K2SeS [P63mc], +3% biaxial strain in the (0001) plane
functional: HSE06 hybrid DFT
calculated band gap: 2.23 eV

monoclinic Al4PtNi [P2/m, #10]
functional: HSE06 hybrid DFT
calculated band gap: 0.00 eV

rhombohedral AgZnSH [R-3m, #166]
functional: DFT-LDA
calculated band gap: 1.32 eV

Y2MnRe3Al4C2 [Fmmm]
functional: r2SCAN+rVV10
calculated band gap: 0.00 eV